DFT results

Calculations on monoclinic Sn3InNi3 (Cm, no. 8) with DFT (LDA) yield a theoretical E_gap of 0.00 eV.
Calculations on monoclinic V2Nb2C3 (C2/m, no. 12) with MACE-MPA-0 (machine-learned potential) yield a compression modulus of 248 GPa.